With HISS+SOC, we obtain for tetragonal BaO₂ (I4₁/amd, No. 141) (remark: doubtful: it includes the strain energy of another functional's geometry) a relative energy E_rel (reference: I4/mmm structure) of 1563 meV atom⁻¹. With r²SCAN, we obtain for orthorhombic BaMg₂P₂ (Fddd, No. 70) a relative energy E_rel (reference: I4/mmm structure) of 24.85 meV atom⁻¹. With WC, we obtain for hexagonal TiAl₃ (P6₃/mmc, No. 194) (remark: doubtful: it includes the strain energy of another functional's geometry) a relative energy E_rel (reference: I4/mmm structure) of 79.50 meV atom⁻¹. Calculations on orthorhombic Pt₂CuAl (Cmmm, No. 65) with PBEsol yield a relative energy E_rel (reference: I4/mmm structure) of 50.48 meV atom⁻¹, a Poisson's ratio ν_H in the Hill approximation of 0.331, a longitudinal wave velocity of the polycrystalline aggregate of 4.758 km/s, a speed of sound (shear waves, polycrystal) of 2.393 km/s and an elastic Debye temperature θ_D of 334.3 K. With LDA+U, we obtain for orthorhombic RbCuS (Cmcm, No. 63) (remark: doubtful: it includes the strain energy of another functional's geometry) a relative energy E_rel (reference: I4/mmm structure) of -18.10 meV atom⁻¹. With HSE12, we obtain for RuIr3 (Cmmm) (remark: doubtful: it includes the strain energy of another functional's geometry) a relative energy E_rel (reference: I4/mmm structure) of 4.65 meV atom⁻¹. Calculations on monoclinic Pd₂Au (C2/c, No. 15) with MS1 (remark: doubtful: it includes the strain energy of another functional's geometry) yield a relative energy E_rel (reference: I4/mmm structure) of 32.37 meV atom⁻¹. Calculations on orthorhombic Pt₂CuIn (Pmmm, No. 47) with WC (remark: doubtful: it includes the strain energy of another functional's geometry) yield a relative energy E_rel (reference: I4/mmm structure) of 40.61 meV atom⁻¹. Calculations on Cu3Si (P63/mmc) with PET-MAD-S 1.6 (machine-learned potential) yield a relative energy E_rel (reference: I4/mmm structure) of -23.41 meV atom⁻¹. With LDA, we obtain for hexagonal WNi₃ (P6₃/mmc, No. 194) (remark: doubtful: it includes the strain energy of another functional's geometry) a relative energy E_rel (reference: I4/mmm structure) of 47.09 meV atom⁻¹. Calculations on orthorhombic RhPtAl₂ (Cmmm, No. 65) with RPA@r²SCAN yield a relative energy E_rel (reference: I4/mmm structure) of 10.97 meV atom⁻¹. With LDA, we obtain for tetragonal NiCu₃ (P4/mmm, No. 123) (remark: doubtful: it includes the strain energy of another functional's geometry) a relative energy E_rel (reference: I4/mmm structure) of 0.60 meV atom⁻¹.